When a neutral Nb vacancy (site 1 of 2) in Nb4AlC2As (P-6m2) (32-atom cell) is calculated with rev-vdW-DF2, the N(E) within ~0.4 eV of E_F is 0.386 states/eV per atom.
When ErMnO3(001) (Pnma, no. 62) (thickness t = 5.2 Å) is calculated with PBEsol, the surface energy per unit area is 1.27 J/m².
We ran r2SCAN on WTi5C4Si2 (P3m1, no. 156) and found that its N(E) within ~0.4 eV of E_F is 0.291 states/eV per atom.
We ran r2SCAN+D3(BJ)+SOC on TiRuSi(010) (Pnma, no. 62) (thickness t = 7.9 Å) (remark: doubtful: it includes the strain energy of another functional's geometry) and found that its surface energy per unit area is 3.06 J/m².
When phosphorus substituting for carbon (P_{C}) (next to 3 Mo and 3 Ti) in Ti2MoC2Si (P-6m2, no. 187) (1 in every 16 substituted) is calculated with r2SCAN, the unit cell dimension a is 3.092 Å, the lattice parameter c is 17.57 Å, the average distance from the impurity site to the 6 nearest atoms is 2.348 Å and the change in cell volume per atom is 2.026 %.
When BaCuSn(010) (C2/m, no. 12) (thickness t = 8.7 Å) is calculated with PET-MAD-S 1.6 (machine-learned potential), the surface energy per unit area is 0.93 J/m².
When Mg4Pt3 (R-3m, no. 166) is calculated with HSE06, the N(E) within ~0.4 eV of E_F is 0.279 states/eV per atom.
When Sr4SnS5 (I4/m, no. 87) is calculated with PBEsol (remark: doubtful), the optical reflectance for 589 nm light is 15.18 %, the index of refraction n for 589 nm light is 2.276 and the extinction coefficient at 589 nm is 0.003.